DFT results

| Crystal | Symmetry | Case | Functional | Remark | Result |
|---|---|---|---|---|---|
| baddeleyite (zirconium oxide) | - | Er incorporated on the Zr sublattice, growth conditions chosen to minimise the dopant's formation energy, chemical potentials of -8.09 eV (Er) and -9.04 eV (Zr) referenced to the elements | r2SCAN with HSE06 band edges | the guest's 4f shell is frozen; not checked against measurements | formation energy with Fermi level at valence band top (charge -1) 2.59 eV; formation energy with Fermi level in mid gap -0.01 eV |
| cadmoselite (cadmium(II) selenide) | - | interstitial Mo atom, under the most favourable growth conditions for the dopant, Δμ_Mo = 0 eV relative to the elemental phase | r2SCAN+rVV10 with HSE06 band edges | a lower state may be missing; an unsure finite-size correction; not checked against measurements | formation energy with Fermi level at valence band top (charge +4) 1.20 eV; formation energy with Fermi level at valence band top (charge +3) 0.29 eV; formation energy with Fermi level in mid gap 2.67 eV |
| As2Se3 | C2/m | N on Se's site, on the 4i site with 3 As neighbours at a mean 2.59 Å, in the growth that favours it most, with chemical potentials relative to the elements of -1.03 eV for N and -0.2 eV for Se | r2SCAN+rVV10 with HSE06 band edges + a hydrogenic model with r2SCAN's band mass | not checked against measurements | formation energy with Fermi level at valence band top (charge 0) 3.18 eV |
| monoclinic ordered Sc0.125Al0.875N | Cm, monoclinic | Ta incorporated on the Al sublattice, alloy with ordered site occupancy, 2a crystallographic site with 4 adjacent nitrogen atoms, 1.91 Å away on average, μi set to the energy per atom of each pure element | HSE06 hybrid DFT | a hybrid suits this metal reservoir poorly; not checked against measurements | formation energy with Fermi level at valence band top (charge -2) 13.66 eV |
| monoclinic tetraboron carbide | Cm, monoclinic | F incorporated on the C sublattice, at the 2a Wyckoff position, CN = 4 (B), d_avg = 1.56 Å, growth conditions most favourable for incorporation, Δμ(F) = -4 eV, Δμ(C) = -0.55 eV, zero = pure element | r2SCAN with HSE06 band edges | not checked against measurements | formation energy with Fermi level at valence band top (charge +2) 3.09 eV; formation energy with Fermi level at valence band top (charge +1) 2.94 eV; formation energy with Fermi level at valence band top (charge 0) 4.79 eV; formation energy with Fermi level at valence band top (charge -1) 6.60 eV; formation energy with Fermi level in mid gap 4.70 eV |
| CdI2-type hafnium(IV) sulfide | - | interstitial F atom, under the most favourable growth conditions for the dopant, Δμ_F = -3.88 eV relative to the elemental phase | r2SCAN+rVV10 with HSE06 band edges | a lower state may be missing; not checked against measurements | formation energy with Fermi level at valence band top (charge +1) 1.47 eV; formation energy with Fermi level at valence band top (charge -1) 2.66 eV; formation energy with Fermi level in mid gap 1.73 eV |
| orthorhombic hafnium dioxide | Pca21, orthorhombic | interstitial C atom, under the most favourable growth conditions for the dopant, Δμ_C = 0 eV relative to the elemental phase | r2SCAN with HSE06 band edges | a lower state may be missing; not checked against measurements | formation energy with Fermi level at valence band top (charge +3) -2.41 eV; formation energy with Fermi level at valence band top (charge +2) -0.19 eV; formation energy with Fermi level at valence band top (charge +1) 2.89 eV; formation energy with Fermi level at valence band top (charge 0) 6.11 eV; formation energy with Fermi level at valence band top (charge -1) 9.66 eV; formation energy with Fermi level at valence band top (charge -2) 13.47 eV |
| 3C-carborundum | - | Fe incorporated on the Si sublattice, growth conditions chosen to minimise the dopant's formation energy, chemical potentials of -0.1 eV (Fe) and -0.59 eV (Si) referenced to the elements | r2SCAN with HSE06 band edges | not checked against measurements | formation energy with Fermi level at valence band top (charge +2) 1.83 eV; formation energy with Fermi level at valence band top (charge +1) 2.25 eV; formation energy with Fermi level at valence band top (charge 0) 3.26 eV; formation energy with Fermi level at valence band top (charge -1) 4.80 eV; formation energy with Fermi level at valence band top (charge -2) 7.98 eV; formation energy with Fermi level in mid gap 3.26 eV |
| diamond cubic Si | Fd-3m | vanadium (V, which isn't a vacancy) on Si's site, in the growth that favours it most, with chemical potentials relative to the elements of -1.39 eV for V and 0 eV for Si | r2SCAN with HSE06 band edges | not converged with the cell's size; not checked against measurements | formation energy with Fermi level at valence band top (charge 0) 3.92 eV |
| alpha-quartz silicon(IV) oxide | P3221, trigonal | Al incorporated on the Si sublattice, growth conditions chosen to minimise the dopant's formation energy, chemical potentials of -6.64 eV (Al) and -6.86 eV (Si) referenced to the elements | r2SCAN with HSE06 band edges | not checked against measurements | formation energy with Fermi level at valence band top (charge -1) 4.32 eV; formation energy with Fermi level in mid gap 0.42 eV |
| ceria (cerium(IV) oxide) | Fm-3m, cubic | W incorporated on the Ce sublattice, growth conditions chosen to minimise the dopant's formation energy, chemical potentials of -0.29 eV (W) and -4.6 eV (Ce) referenced to the elements | r2SCAN with HSE06 band edges + a polaron self-interaction correction | not checked against measurements | formation energy with Fermi level at valence band top (charge +1) -1.45 eV |
| β-trisilicon tetranitride | - | interstitial Ag atom, under the most favourable growth conditions for the dopant, Δμ_Ag = 0 eV relative to the elemental phase | r2SCAN with HSE06 band edges | a lower state may be missing; not checked against measurements | formation energy with Fermi level at valence band top (charge +1) 0.22 eV; formation energy with Fermi level at valence band top (charge 0) 4.69 eV; formation energy with Fermi level at valence band top (charge -1) 9.34 eV; formation energy with Fermi level at valence band top (charge -2) 14.72 eV; formation energy with Fermi level at valence band top (charge -3) 19.99 eV; formation energy with Fermi level in mid gap 3.11 eV |
| alpha-germanium(II) telluride | R3m, rhombohedral | Si incorporated on the Ge sublattice, growth conditions chosen to minimise the dopant's formation energy, chemical potentials of -0.11 eV (Si) and 0 eV (Ge) referenced to the elements | r2SCAN+rVV10 with HSE06 band edges | the defect may not keep this charge in a larger cell; not checked against measurements | formation energy with Fermi level at valence band top (charge -1) 1.72 eV; formation energy with Fermi level at valence band top (charge -2) 2.64 eV |
| monoclinic ordered Ga0.125Al0.875N | Cm, monoclinic | As incorporated on the Al sublattice, ordered alloy, Wyckoff position 2a, neighbors: 4 N, mean distance 1.90 Å, optimal growth conditions for incorporation on this site, element-referenced chemical potentials As: -0.64 eV, Al: -2.23 eV | r2SCAN with HSE06 band edges | an unsure finite-size correction; not checked against measurements | formation energy with Fermi level at valence band top (charge -3) 19.73 eV; formation energy with Fermi level at valence band top (charge -4) 25.32 eV |
| YAG (yttrium aluminium garnet) | - | Cl incorporated on the O sublattice, growth conditions chosen to minimise the dopant's formation energy, chemical potentials of -3 eV (Cl) and -5.5 eV (O) referenced to the elements | r2SCAN with HSE06 band edges | not converged with the cell's size; not checked against measurements | formation energy with Fermi level at valence band top (charge +1) -1.78 eV; formation energy with Fermi level at valence band top (charge -1) 10.32 eV; formation energy with Fermi level in mid gap 1.35 eV |
| cristobalite-like germanium(IV) selenide | I-42d, tetragonal | Fe incorporated on the Ge sublattice, growth conditions chosen to minimise the dopant's formation energy, chemical potentials of -0.64 eV (Fe) and -0.53 eV (Ge) referenced to the elements | r2SCAN+rVV10 with HSE06 band edges | the defect may not keep this charge in a larger cell; not checked against measurements | formation energy with Fermi level at valence band top (charge +2) 1.35 eV |